We ran r²SCAN+rVV10 with HSE06 band edges on P-3m1 CaCd2As2(0001) on P63/mmc MoS2(0001) and found that its valence offset (film less substrate) is 1.05 eV and its conduction offset (film less substrate) is 0.51 eV.
When monoclinic ScAl3N4(010)/hexagonal WN(0001), which rearranged is calculated with r²SCAN+rVV10 (remark: this method missed its lab check), the static permittivity of the film's bulk crystal along the normal is 9.08 and the electronic permittivity of the film's bulk crystal along the normal is 4.82.
We ran r²SCAN+rVV10 with HSE06 band edges on trigonal B2O3(01-11) with a cubic CaTe(100) overlayer and found that its valence offset (film less substrate) is 4.79 eV and its conduction offset (film less substrate) is -1.70 eV.
We ran r²SCAN+rVV10 on tetragonal HfSiS(001)/monoclinic GdTaO4(11-1) and found that its shortest distance across is 2.32 Å and its interface dipole is 0.14 eV.